Calculated properties

Calculations on interstitial H in amorphous Ga-Sn oxide (Ga:Sn = 1:1) with HSE06 (relaxed in HSE06) (remark: a learned potential made the glass; not checked against measurements; leaves out levels buried in the valence band; some of its traps are shallow in r2SCAN, and may ionise in a larger cell) yield a site-to-site scatter (1σ) of the occupied KS defect level, charge state -1, hydroxyl and two trapped electrons of 0.35 eV.